Simulation summary

[DFT (LDA)] CdCl3K in Imma, substitutional O impurity at the Cl site (O_Cl) (4-fold site), substituted fraction x = 1/18: calculated gap between filled and empty levels = 0.176 eV
[DFT (LDA)] In8P2SnAs5 in P2, middle pair: calculated gap between filled and empty levels = 0.000 eV
[SCAN0] Mn2O6SnZn in R3, neutral antisite Mn on the Sn sublattice (Mn_Sn), 40-atom host supercell: calculated gap between filled and empty levels = 2.316 eV, net spin moment of the cell = 35 μB, largest spin moment on one atom = 4.531 μB
[DFT-HSE06] AgPd3S4 in P42/m, substitutional Se impurity at the S site (Se_S), substituted fraction x = 1/16: calculated gap between filled and empty levels = 0.000 eV
[DFT-HSE06] BaCaAu2As2 in P-3m1: calculated gap between filled and empty levels = 0.000 eV
[DFT-HSE06] Ge4Si3Sn in Fmm2, neutral Sn monovacancy (V_Sn), 32-atom host supercell: calculated gap between filled and empty levels = 0.000 eV
[DFT-HSE06] MgO4SiZn in Cm, neutral Si monovacancy (V_Si) (site 2 of 2), 28-atom host supercell: calculated gap between filled and empty levels = 1.022 eV, net spin moment of the cell = 4 μB, largest spin moment on one atom = 1.477 μB
[HSE06+D3(BJ)] Se5Ti in Cmcm, substitutional Te impurity at the Se site (Te_Se) (3-fold site), 5% Te doping (remark: doubtful: the k-points may have missed a band edge, or a crossing of bands): calculated gap between filled and empty levels = 0.046 eV
[DFT-HSE06] AlAs4Ga3 in P-4m2, substitutional Si impurity at the Ga site (Si_Ga) (site 1 of 2), 16.7% Si doping (remark: doubtful: the k-mesh, or the interpolation on it, may be too coarse): calculated gap between filled and empty levels = 0.000 eV
[r2SCAN+D4] AlAs3In7Sb5 in P3m1, neutral Sb monovacancy (V_Sb) (site 5 of 5), 48-atom host supercell: calculated gap between filled and empty levels = 0.000 eV
[DFT-PBEsol] BiIrSb in P-1, neutral antisite Ir on the Sb sublattice (Ir_Sb), 36-atom host supercell: calculated gap between filled and empty levels = 0.000 eV
[optPBE-vdW] Ga4HgSb4Te in R3m, substitutional Bi impurity at the Sb site (Bi_Sb) (site 3 of 4), substituted fraction x = 1/16: calculated gap between filled and empty levels = 0.000 eV
[DFT-PBEsol] stannite Cu2CdSnSe4 in I-42m, Mn substituting for Sn, 1 in 4: calculated gap between filled and empty levels = 0.000 eV
[DFT-r2SCAN] As3Ga4Sb in P1, substitutional Fe impurity at the Ga site (Fe_Ga) (site 8 of 8), substituted fraction x = 1/16 (remark: doubtful: the moment doesn't fit the electron count, so bands are partly filled on this k-mesh): calculated gap between filled and empty levels = 0.000 eV
[DFT-HSE06] Al5Ga3N4P4 in Pm, substitutional Hg impurity at the Ga site (Hg_Ga) (next to 3 N and 1 P), substituted fraction x = 1/6: calculated gap between filled and empty levels = 0.000 eV
[DFT-HSE06] Ti3Ni4Si4 in C2/m, Mn substituting for Ti (6-fold site), 1 in 9 (remark: doubtful: the moment doesn't fit the electron count, so bands are partly filled on this k-mesh): calculated gap between filled and empty levels = 0.000 eV, net spin moment of the cell = 3.333 μB, largest spin moment on one atom = 4.004 μB
[DFT-HSE06] Ge7Si3 in I-4m2, substitutional Ga impurity at the Ge site (Ga_Ge) (site 3 of 4), substituted fraction x = 1/21: calculated gap between filled and empty levels = 0.000 eV
[DFT-r2SCAN] O7VY3 in C2221, neutral O monovacancy (v_O) (site 1 of 5), 44-atom host supercell: calculated gap between filled and empty levels = 0.413 eV
[DFT-PBEsol] AsCaCu in P63/mmc, substitutional Te impurity at the As site (Te_As), substituted fraction x = 1/8: calculated gap between filled and empty levels = 0.000 eV
[DSH] wurtzite-derived Mg2N3P, substitutional Se impurity at the P site (Se_P), substituted fraction x = 1/6: calculated gap between filled and empty levels = 3.034 eV, net spin moment of the cell = 1 μB, largest spin moment on one atom = 0.420 μB
[HISS] beta-Ga2O3 in C2/m, substitutional Ni impurity at the Ga site (Ni_Ga) (6-fold site), 8.33% Ni doping: calculated gap between filled and empty levels = 3.318 eV, net spin moment of the cell = 1 μB, largest spin moment on one atom = 0.889 μB
[DD-r2SCANH] O2Si in Ama2, substitutional N impurity at the O site (N_O) (site 3 of 3), substituted fraction x = 1/24: calculated gap between filled and empty levels = 6.859 eV, net spin moment of the cell = 1 μB, largest spin moment on one atom = 0.642 μB
[DFT-r2SCAN] AlAs7Ga6 in R3, neutral Ga monovacancy (V_Ga) (site 1 of 2), 42-atom host supercell: calculated gap between filled and empty levels = 0.000 eV
[HSE06+D3(BJ)] S10Sn2Ti2Zr in P3m1, neutral Li in an interstitial position (Li_i), 45-atom host supercell: calculated gap between filled and empty levels = 0.000 eV